Calculated properties

Mg2Ni3In [P6_3/mmc, No. 194], neutral Mg on the In site (MgIn), simulation box of 36 atoms
functional: OFR2
density of states within about 0.4 eV of the Fermi level: 0.694 states/eV per atom